Simulation summary

formula & space group & measured & method & remark & E_f [eV atom⁻¹] \\
\hline
Ni3PtFe3Mn & P4mm & - & r2SCAN & - & -0.16 \\
Ta3Ti3Ge4 & Amm2 & - & PBEsol & - & -0.61 \\
MgCa5Te4S2 & C2/m & - & r2SCAN+D3(BJ) & doubtful: it includes the strain energy of another functional's geometry & -1.92 \\
Sn2GaCuO6 & R3 & - & MACE-MPA-0 (machine-learned potential) & - & -1.52 \\
GaNi2Ti2 & P4/mbm & - & r2SCAN+rVV10 & - & -0.52 \\
Y3CBi & P6_3/mmc & - & HSE06 & doubtful: it includes the strain energy of another functional's geometry & -0.65 \\
Nb2O5 (niobia) & P2_1/m & Nb2O5 (phase not stated): formation enthalpy -455.2 kcal/mol (298 K, combustion calorimetry) & r2SCAN+D3(BJ) & - & -2.88 \\
VMoS3Se & Pm & - & r2SCAN+D3(BJ) & - & -0.97 \\
ordered CrTa0.5Nb0.5C2 & R-3m & - & r2SCAN+rVV10 & doubtful: it includes the strain energy of another functional's geometry & -0.34 \\
In2Ag4Au3 & C2/m & - & LDA & doubtful: it includes the strain energy of another functional's geometry & -0.10 \\
BeHg4S5 & I-4 & - & SevenNet-0 (machine-learned potential) & - & -0.28 \\
Ni3PtGe4 & Pm & - & MS0 & doubtful: it includes the strain energy of another functional's geometry & -0.42 \\
SnCu8 & I4/mmm & - & PBEsol & - & 0.01 \\
Mo2Ti3Si3C8 & P3m1 & - & PBEsol & - & 0.09 \\
ordered Al1.5In0.5O3 & C2/m & - & SevenNet-0 (machine-learned potential) & - & -2.53 \\
NiCu3Co16Ti4 & P-43m & - & r2SCAN & doubtful & -0.09 \\